amorphous In-Ga oxide (In:Ga = 2:1), O atom (neighbours Ga at 1.93 Å (which has 6 O), Ga at 2.02 Å (5 O), In at 2.22 Å (6 O), In at 2.23 Å (6 O); 3.0 Å from the defect) at an O vacancy (charge +2; the missing O was bonded to 2 In and 1 Ga; nearest metals Ga at 2.0 Å, In at 2.2 Å, In at 2.6 Å, In at 3.0 Å and Ga at 3.4 Å)
functional: r2SCAN
remark: not checked against measurements; a learned potential made the glass; without the cell's charged background, about 0.2 eV higher per unit of positive charge; with the core hole its sign may differ
initial-state O 1s core-level binding energy shift relative to the O average in the defect-free film: -0.08 eV
initial-state O 1s core-level shift (CLS) from the same atom's binding energy in the pristine structure: -0.36 eV

Ru_Ni at the Σ11 (113)[1-10] symmetric tilt grain boundary in CaF2-type NiSi2, 1 solute atom per 0.72 nm²
functional: r2SCAN
remark: not checked against measurements; the cut leaves faces that lie above the crystal's plain ones
ΔW_sep per solute atom (Rice-Wang), solute at the most stable site of either fracture surface, negative for embrittlement: 0.84 eV
W_sep(segregated) − W_sep(clean), solute at the lowest-energy site on either fracture surface: 0.19 J m⁻²
energy to transfer the solute from a substitutional site in bulk NiSi2 to its most stable site on either fracture surface: 0.74 eV

HfO2 (polar orthorhombic Pca2₁) doped with Sc on 6.25% of the cation sublattice and charge-balanced by vacancies on 1.56% of O sites, (111)-oriented film at -2% biaxial strain, single Hf30Sc2O63 special quasirandom structure, lowest unconstrained polarization-switching path found for 32 formula units
functional: r²SCAN+rVV10
transition-state volume per cation: 32.65 Å3
calculated band gap (at the transition state): 3.85 eV

clean GaAs(110) surface, C atom (in C4H10Ga; bonded to 3 H and C; one of 2 alike) of reacted GaEt3 (split into C4H10Ga (on As) and C2H5 (on Ga)), at a coverage of 0.74/nm²
functional: HSE06 ΔSCF on r²SCAN+rVV10 geometries
remark: not checked against measurements; other products may be lower
ΔEB(C 1s) relative to C bound to 3 H and C in the free Ga(C2H5)3 molecule: -0.88 eV

diamond (C), N at a substitutional site paired with N at a substitutional site (NC–NC), charge +1, spin 1/2, about D3d symmetry, nucleus: N with 3 C at 1.48 Å, part of the defect and with the most spin, mean of 2 alike
functional: HSE06
p-orbital spin population in the atom's PAW sphere: 0.328 electrons

BN in F-43m, Be on B's site next to interstitial H, charge -1, spin 1/2, about C3v symmetry, nucleus: B with 4 N at 1.54 to 1.59 Å and 1 H at 1.62 Å, 1.62 Å from the atom with the most spin, mean of 3 alike
functional: HSE06
remark: this charge is never the stable one; in a test radical the isotropic part was over 25% off the all-electron value
isotropic hyperfine parameter a for ¹¹B: 1.01 MHz
dipolar hyperfine coupling T of ¹¹B (A∥ = a_iso + 2T): 2.52 MHz

hexagonal VSi2 in P6_222, hexagonal, S interstitial defect (S_{i}), in equilibrium with S2 at 1 bar, compound phases excluded
functional: r²SCAN+rVV10 on rescaled r²SCAN geometries
remark: not checked against measurements
log₁₀ ceq (dissolved S atoms per host atom, T = 100 °C): -68.1
log₁₀ ceq (dissolved S atoms per host atom, T = 400 °C): -40.2
log₁₀ ceq (dissolved S atoms per host atom, T = 800 °C): -27.2

CH2CH* dissociation into CH2* and CH* on Rh(100)
functional: harmonic transition-state theory on RPBE//rev-vdW-DF2
lg(k_fwd/s⁻¹) at 200 °C: 1.9
lg(k_fwd/s⁻¹) at 300 °C: 3.9
lg(k_fwd/s⁻¹) at 400 °C: 5.3
log10 of the site-normalized backward rate constant in s⁻¹ at unit coverages, 300 °C: 0.0

gaseous ZrMe3, name: trimethylzirconium
functional: binary-encounter-Bethe (BEB) theory on G0W0 levels//ωB97X-D3(BJ)
remark: not checked against measurements
total electron-impact ionization cross section at 8 eV: 0.299 Å²
total electron-impact ionization cross section at 10 eV: 0.862 Å²
total electron-impact ionization cross section at 12 eV: 2.07 Å²
total electron-impact ionization cross section at 15 eV: 4.24 Å²
total electron-impact ionization cross section at 20 eV: 8.06 Å²
total electron-impact ionization cross section at 30 eV: 12.8 Å²

prereactive complex for MoO2Br2(g) + Si(NH2)(OSiH3)3(g) → MoO(OSi(OSiH3)3)(NH2)Br2(g), singlet; second reactant: a molecular model of an amino group on oxide; surface modeled: silicon oxynitride
functional: ωB97X-D3(BJ)
ΔS(298 K, 1 bar) relative to separated reactants: -241.6 J/(mol K)
additional inter-reactant Mo–O bond distance: 2.45 Å
Mayer bond order of the additional Mo–O bond between the two reactants: 0.15
net Hirshfeld charge on the first reactant moiety: -0.13 e

(11-20)-oriented α-AlF3, reaction AlBr3* → Al vacancy + AlBr3(g) at a top Al atom (originally bonded to 5 F), A = 1.39 nm² per surface cell
functional: rev-vdW-DF2//r²SCAN+rVV10
remark: not checked against measurements; a state may be metastable
etch product desorption energy: 2.52 eV

N diffusion along the Rh(111)/Si-terminated 3C-SiC(111) coincidence interface, near-coincidence 4:3 cell, rotated through 30°, SiC layer under 0.7% and 0.7% in-plane strain
functional: RPBE
remark: the same calculation in r2SCAN missed its lab check; an idealized interface
energy of N in the substitutional position above its ground-state configuration there: 1.06 eV
energy penalty for interstitial occupancy by N relative to its most stable state there: 0.00 eV

Li-doped rocksalt ZnO with 4.17% cation substitution and charge-compensating vacancies on 2.08% of the oxygen sites, relaxed lattice parameters and positions (zero stress), one Zn46Li2O47 SQS, no configurational averaging
functional: r²SCAN+rVV10
mean qB(Zn): 1.33 e
mean qB(Li): 0.90 e
mean qB(O): -1.34 e

clean InP(110) surface, etch step SF4(g) → 2 F (each on 1 In) + SF2 (on 1 P) (SF4 breaking its S-F bond), A = 1.47 nm² per surface cell
functional: transition-state theory on rev-vdW-DF2//r²SCAN+rVV10
remark: not checked against measurements; the saddle may be that of another motion
log10 k_forward (s⁻¹) from the initial state, 25 °C: 11.1
log10 k_forward (s⁻¹) from the initial state, 250 °C: 11.6
log10 k_forward (s⁻¹) from the initial state, 600 °C: 11.9

fluorinated monoclinic HfO2(-111), with 18.3 F per nm², reaction Hf* + 4 F* + 2 Hacnac(g) → Hf vacancy + HfF2(acnac)2(g) + 2 HF(g) (acnac = 4-iminopent-2-en-2-olate) at a top Hf atom (originally bonded to 6 F; already out on the surface, 6.3 Å from its lattice site), in a rebuilt form of the surface, 1.31 nm² cell
functional: r²SCAN+rVV10
remark: this method missed its lab check on which materials etch; the surface has many rebuilt forms, and lower ones may exist; the surface is metastable, as it has a lower form
net reaction energy per atom removed: 2.34 eV

amorphous-phase In2O3, O atom (bonded to 4 In at 2.14 to 2.24 Å), quenched, defect-free, sample ID 7
functional: r2SCAN
remark: such values missed their lab check; a learned potential made the glass; the sign means little, as η is near 1
NQCC C_Q for ¹⁷O: -1.63 MHz
asymmetry parameter η of the electric field gradient tensor: 0.98

a-InGaO (In:Ga = 1:2), O atom (bonded to 2 In and 1 Ga; 2.82 Å from the defect) at interstitial H (charge -1; as H on metal; nearest metals Ga at 1.8 Å, In at 2.1 Å, In at 2.4 Å, In at 3.3 Å and Ga at 3.5 Å)
functional: r2SCAN
remark: such values missed their lab check; a learned potential made the glass; usually not the lowest form at this charge; includes a lasting rearrangement of the glass
NQCC C_Q for ¹⁷O: 6.06 MHz
asymmetry parameter η of the electric field gradient tensor: 0.38

monoclinic Hf0.5Zr0.5O2 of space group P21/c doped with Al (6.25% of cation sites) and Ti (3.12% of cation sites), compensated by vacancies on 1.56% of O sites, relaxed lattice parameters and positions (zero stress), one Zr15Hf14Al2TiO63 SQS, no configurational averaging
functional: r²SCAN+rVV10
average dynamical charge of Al, Born (transverse): 3.31 e
average dynamical charge of Hf, Born (transverse): 5.15 e
average dynamical charge of Zr, Born (transverse): 5.21 e
average dynamical charge of Ti, Born (transverse): 5.18 e
average dynamical charge of O, Born (transverse): -2.57 e

polar orthorhombic (Pca21) ZrO2 with Sr on 6.25% of the cation sites and Nb on 12.5% of the cation sites, stress-free, one quasi-random Zr26Nb4Sr2O64 cell
functional: HSE06
remark: not checked against measurements
⟨ε∞⟩: 4.74

F diffusion along the coherent interface of Ir(111) with Ru(0001), CSL-type match of 1:1 surface cells, in-plane rotation 0°, Ru strain 0.5% and 0.5%
functional: PBEsol
remark: the same calculation in r2SCAN missed its lab check; an idealized interface
sum of migration energy along [-101] and any defect formation energy: 3.02 eV
sum of migration energy along [1-21] and any defect formation energy: 3.02 eV
activation energy difference relative to bulk diffusion, along the easiest direction: -0.25 eV
Qgb,min − Q_bulk + E_seg: -0.55 eV

N on O's site with added H near the interface of amorphous SiO2 on amorphous InGaZnO4, 3.0 Å into the amorphous InGaZnO4 from interface 1
functional: r2SCAN
remark: one site in one model; one charge is only metastable; the glass itself may hold the carrier; the passivant doesn't stay bonded at the defect; includes a wider rearrangement of the stack; an unsure charge correction; the same calculation in HSE06 missed its lab check
thermodynamic transition level ε(+6/+5) relative to the valence band maximum of amorphous InGaZnO4: 1.70 eV

homogeneous gas-phase protolytic reaction between Sn(OH)Cl3 and H2O producing Sn(OH)2Cl2 and HCl
functional: ωB97M-V//ωB97X-D3(BJ)
remark: this method missed its lab check on activation energies; the saddle lies below the separated products
singlet TS enthalpy relative to isolated reactants (T = 298 K): 46.6 kJ mol⁻¹

gas-phase ligand-exchange reaction V(N(CH3)2)4 + AlH3 → VH(N(CH3)2)3 + AlH2(N(CH3)2)
functional: ωB97X-D3(BJ)
bond length r(V–N) (reactant 1, reacting bond): 1.85 Å
first-reactant Mayer bond order for the V–N bond that undergoes reaction: 0.95
Hirshfeld charge of V in the first reactant: 0.43 e
length of the reacting Al–H bond in the second reactant: 1.59 Å
Mayer bond index for the Al-H bond that reacts in the second reactant: 0.95
Al Hirshfeld charge (reactant 2): 0.49 e

initially bare Mo(211), after adsorbing 1.0 S per nm², 0.97 nm² cell
functional: r²SCAN+rVV10
remark: r2SCAN+rVV10's magnetism here may be an artefact
average Bader charge on added S atoms coordinated to 4 Mo: -0.98 e
average S–Mo bond length of added S bonded to 4 Mo: 2.527 Å